A P atom occupying a Si lattice site in alpha-quartz SiO₂ (P3₂21, no. 154) (charge 0, spin 1/2, about C2 symmetry, nucleus: O with 1 Si at 1.62 Å and 1 P at 1.67 Å, 1.67 Å from the atom with the most spin, mean of 2 alike) was studied in r2SCAN on HSE06 geometries (remark: this charge is never the stable one; in a test radical the isotropic part was over 25% off the all-electron value), where its isotropic hyperfine parameter a for ¹⁷O equals -151 MHz and its ¹⁷O dipolar hyperfine coupling T (A∥ = a_iso + 2T) equals -29.6 MHz.